Computed values

MgSnN2 (space group R3m) was studied in PET-MAD-S 1.6 (machine-learned potential), where its volume equals 14 Å³/atom.
Within DFT-PBEsol, ZrNb2CN2 (space group I4/mmm) is found to have a volume of 11 Å³/atom.